Calculated properties

cleavage of the In-O bond of an In(OH)2(H2O)-OSn(OH)3 model cluster (oxide of In, Ga, Zn or Sn, e.g. IGZO, ITO) by HF in water (1 M etchant, 3 more waters treated explicitly, bond from the metal to the incoming group forms first) was studied in LC-ωPBE-D3(BJ)/SMD//B3LYP-D4 (remark: this method missed its lab check; the metal has fewer neighbors than in many solids, so may react far more easily than its film; the metal may hold too few waters; ωB97M-V's barriers on metals are below measured ones; forms with a further bridge, which can be much lower, were left out), where its Gibbs free energy barrier at 25 °C (largest rise from the reactants or any preceding minimum) equals 43.7 kJ/mol and its log₁₀(k_TST/s⁻¹) per bond (25 °C, [etchant] = 1 M) equals 5.1.

An O atom (bonded to 1 In, 1 Ga and 2 Zn at 1.87 to 2.15 Å) in amorphous indium gallium zinc oxide with an atomic ratio of In:Ga:Zn = 1:3:6 (defect-free quenched configuration #8) was studied in HSE06 on r2SCAN geometries (remark: such values missed their lab check; a learned potential made the glass), where its electric quadrupole coupling constant C_Q of the O-17 nucleus equals 2.72 MHz.

gaseous WF5(NHtBu) (name: (tert-butylamido)pentafluorotungsten) was studied in binary-encounter-Bethe (BEB) theory on G0W0 levels//ωB97X-D3(BJ) (remark: not checked against measurements), where its Maxwellian electron-impact ionization rate coefficient at T_e = 2 eV equals 1.7e-16 m³/s, its Maxwellian electron-impact ionization rate coefficient at T_e = 3 eV equals 2e-15 m³/s, its Maxwellian electron-impact ionization rate coefficient at T_e = 5 eV equals 1.8e-14 m³/s and its Maxwellian electron-impact ionization rate coefficient at T_e = 10 eV equals 1.2e-13 m³/s.

chlorine adatom on Si-terminated MoSi2(112) (tetragonal) bearing 2.4 preadsorbed (CH3)3CN groups per square nanometre (1.65 nm² surface supercell) was studied in rev-vdW-DF2 (remark: this method missed its lab check on clean surfaces), where its adsorption energy, with more negative values meaning stronger binding equals -3.74 eV.